Simulation summary

| formula | symmetry | case | theory | remark | result |
|---|---|---|---|---|---|
| rhombohedral BaZrP<sub>2</sub> | R-3m | (11-20) surface, 3.9 Å thick film | HSE | - | electron affinity χ 2.47 eV |
| tetragonal CsCaP | P4/nmm | K<sub>Ca</sub> center, 1 of 8 replaced | r2SCAN+rVV10 | - | net spin magnetization integrated over the cell 1 μB; largest atomic spin magnetic moment 0.166 μB |
| α-KB3H8 | - | Zn-for-B substitution (4-fold site), 16.7% Zn-doped | MGGAC | - | net spin magnetization integrated over the cell 0.999 μB; largest atomic spin magnetic moment 0.211 μB |
| trigonal PbVAsO<sub>6</sub> | P312 | - | r2SCAN+rVV10 | - | computed widest gap in the density of states around E<sub>F</sub> 0.499 eV; computed HOMO-LUMO gap 0.499 eV |
| tetragonal Ir<sub>3</sub>ZnGa<sub>2</sub> | P4/mmm | - | PET-MAD-S 1.6 (machine-learned potential) | - | elastic stiffness c44 94.20 GPa; VRH Poisson's ratio 0.301; polycrystalline longitudinal sound velocity 4.666 km s⁻¹; polycrystalline shear wave velocity 2.488 km s⁻¹; Θ<sub>D</sub> (elastic) 346.2 K |
| AsSBr | P21/m | Ge substituting for As, 1 in 8 | HSE06+D3(BJ) | doubtful: it includes the strain energy of another functional's geometry | substitutional energy 0.08 eV |
| tetragonal Sr<sub>2</sub>CuO<sub>2</sub>ClI | I4mm | (100) surface, 5.9 Å thick film | HISS | - | DOS within ~0.2 eV of E<sub>F</sub> 0.145 states/eV per atom |
| orthorhombic Sr<sub>2</sub>SiO<sub>4</sub> | Fddd | (001) surface, 9.7 Å thick film | HISS | - | electron affinity χ 1.75 eV |
| L12 Pd<sub>3</sub>Sn | - | Lu<sub>Sn</sub> center, doped with 25% lutetium | r²SCAN | - | computed HOMO-LUMO gap 0.000 eV |
| orthorhombic SrScAgSeTe<sub>2</sub> | Cmcm | (010) surface, 14.1 Å thick film | PET-OMAD-S+D3(BJ) (machine-learned potential) | - | γ<sub>surf</sub> 1.03 J/m^2 |
| monoclinic TiCoNi<sub>4</sub>Al<sub>4</sub> | Cm | (010) surface, 6.1 Å thick film | GGA-PBEsol | - | work function φ 4.74 eV |
| tetragonal Sr<sub>11</sub>Ca | P4/mmm | - | SCAN+rVV10 | - | DOS within ~0.4 eV of E<sub>F</sub> 1.229 states/eV per atom |
| orthorhombic YGeBi | Cmcm | V<sub>Y</sub><sup>×</sup> center, supercell of 30 atoms | r²SCAN | - | DOS within ~0.4 eV of E<sub>F</sub> 0.353 states/eV per atom |
| MgRh4Zn3 | R-3m | (11-20) surface, 6.4 Å film | r²SCAN | - | average nearest-neighbor distance 2.555 Å; film thickness t from the outermost nuclear positions 4.533 Å; minimum nearest-neighbour distance 2.490 Å |
| tetragonal Ni<sub>3</sub>Sb | I4/mmm | (100) surface, 5.5 Å thick film | r²SCAN | - | DOS within ~0.2 eV of E<sub>F</sub> 1.290 states/eV per atom |
| tetragonal Ni<sub>3</sub>Ga<sub>2</sub>Al | P4/mmm | (110) surface, 8.1 Å thick film | HSE12 | - | DOS within ~0.2 eV of E<sub>F</sub> 0.310 states/eV per atom |